Simulation summary

formula  symmetry  system  theory  remark  result
Ti2As  Pnma  (001) surface, 16.3 Å film  HSE06  doubtful: it includes the strain energy of another functional's geometry  E_surf 1.86 J/m^2
trigonal HgCd2SSe2  P3m1  (11-20)-oriented surface, 10.6 Å film  LDA  -  VBM depth below vacuum 5.63 eV